DFT results

With r²SCAN, we obtain for the (10-10) surface of 2H-zinc monosulfide (terminated by ZnS over ZnS) a Zn surface-atom displacement along the outward normal, referenced to the slab center of -0.52 Å and a S surface-atom displacement along the outward normal, referenced to the slab center of 0.14 Å.
Calculations on the (13-1) surface of C14H8AgN5 (space group #15) (terminated by NH over H, H, NH and 2 H) with r2SCAN+rVV10 yield a H surface-atom displacement along the outward normal, referenced to the slab center of 0.21 Å and a N surface-atom displacement along the outward normal, referenced to the slab center of 0.08 Å.
With r2SCAN+rVV10, we obtain for the (001) surface of TlCs2Br5 (space group #62) (terminated by CsBr3 over Tl) a Br surface-atom displacement along the outward normal, referenced to the slab center of 0.03 Å and a Cs surface-atom displacement along the outward normal, referenced to the slab center of -0.39 Å.
Calculations on the (001) surface of AlPt2Ti2Sb (space group #122) (terminated by a half layer of Pt over Ti2AlSb) with r²SCAN yield a Pt surface-atom displacement along the outward normal, referenced to the slab center of -0.33 Å.
With r²SCAN, we obtain for the (110) surface of rubidium closo-dodecaborate (Rb2B12H12) (space group #202) (terminated by H (out of B2H3) over 2 H, B, B2H2 (out of B2H3) and B2H) a H surface-atom displacement along the outward normal, referenced to the slab center of -0.05 Å.
With r²SCAN, we obtain for the (100) surface of manganese ditelluride (MnTe2) (space group #58) (terminated by Te over Mn) a Te surface-atom displacement along the outward normal, referenced to the slab center of -0.50 Å.
With r²SCAN, we obtain for the (010) surface of AlCu3 (space group #59) (terminated by a half layer of CuAl over 2 Cu) an Al surface-atom displacement along the outward normal, referenced to the slab center of -0.10 Å and a Cu surface-atom displacement along the outward normal, referenced to the slab center of -0.09 Å.
Calculations on the (112) surface of magnesium chromate(VI) (MgCrO4) (space group #63) (terminated by O over O, O and CrO) with r²SCAN yield an O surface-atom displacement along the outward normal, referenced to the slab center of 0.39 Å.
Calculations on the (001) surface of orthorhombic NiMnGe (terminated by Mn over Ge) with r²SCAN yield a Mn surface-atom displacement along the outward normal, referenced to the slab center of -0.16 Å.
With r²SCAN, we obtain for the (10-11) surface of Nb3YS6 (space group #193) (terminated by a half layer of Nb over S, S, Nb, S and Y) a Nb surface-atom displacement along the outward normal, referenced to the slab center of -0.38 Å.
Calculations on the (101) surface of NdAg2Ge2 (space group I4/mmm) (ending in half a plane of Nd over Ag) with r²SCAN yield a Nd surface-atom displacement along the outward normal, referenced to the slab center of -0.42 Å.
With r²SCAN, we obtain for the (100) surface of SnPdSm (space group #62) (terminated by Sm over PdSn) a Sm surface-atom displacement along the outward normal, referenced to the slab center of -0.35 Å.
Calculations on the (0001) surface of Sn3As2Se6 (space group #147) (terminated by a half layer of Sn over As) with r2SCAN+rVV10 yield a Sn surface-atom displacement along the outward normal, referenced to the slab center of -0.20 Å.
Calculations on the (010) surface of Mg3TeSe2 (space group #9) (terminated by MgTeSe over Mg) with r2SCAN+rVV10 yield a Te surface-atom displacement along the outward normal, referenced to the slab center of 0.26 Å, a Se surface-atom displacement along the outward normal, referenced to the slab center of 0.09 Å and a Mg surface-atom displacement along the outward normal, referenced to the slab center of -0.48 Å.
Calculations on the (01-12) surface of PtCoF6 (space group #148) (terminated by F over 2 F) with r2SCAN+U yield a F surface-atom displacement along the outward normal, referenced to the slab center of 0.02 Å.
Calculations on the (01-1) surface of PtCuF6 (space group #2) (terminated by a half layer of F over a half layer of F and 2 F) with r²SCAN yield a F surface-atom displacement along the outward normal, referenced to the slab center of 0.01 Å.
Calculations on the (10-10) surface of YMgPd (space group P-62m) (ending in Y over Pd) with r²SCAN yield an Y surface-atom displacement along the outward normal, referenced to the slab center of -0.19 Å.
Calculations on the (01-12) surface of FeInB2O6 (space group #148) (terminated by a half layer of B2O2 over 2 O) with r2SCAN+U yield an O surface-atom displacement along the outward normal, referenced to the slab center of -0.20 Å and a B surface-atom displacement along the outward normal, referenced to the slab center of -0.58 Å.
Calculations on the (001) surface of Mo2LiSbO8 (space group #15) (terminated by a half layer of LiO2 over O) with r²SCAN yield an O surface-atom displacement along the outward normal, referenced to the slab center of -0.04 Å and a Li surface-atom displacement along the outward normal, referenced to the slab center of -0.21 Å.
Calculations on the (10-10) surface of 2H delafossite AlAuO2 (terminated by AuO2 over 2 Al) with r²SCAN yield an Au surface-atom displacement along the outward normal, referenced to the slab center of 0.08 Å and an O surface-atom displacement along the outward normal, referenced to the slab center of -0.06 Å.
With r2SCAN+rVV10, we obtain for the (011) surface of AgYBaSe2S (space group #63) (terminated by Ag over Se) an Ag surface-atom displacement along the outward normal, referenced to the slab center of -0.18 Å.
With r²SCAN, we obtain for the (10-10) surface of Sc7NiCl12 (space group #148) (terminated by Cl over Cl, Cl, a half layer of Sc, ScCl, Cl, ScCl and NiSc) a Cl surface-atom displacement along the outward normal, referenced to the slab center of -0.07 Å.
Calculations on the (110) surface of Gd2Ti2O7 (space group Fd-3m) (ending in half a plane of GdTi over 2 O) with r²SCAN yield a Ti surface-atom displacement along the outward normal, referenced to the slab center of -0.17 Å and a Gd surface-atom displacement along the outward normal, referenced to the slab center of -0.08 Å.
Calculations on the (112) surface of PbZrO4 (space group I41/a) (ending in 2 O over O) with r²SCAN yield an O surface-atom displacement along the outward normal, referenced to the slab center of -0.03 Å.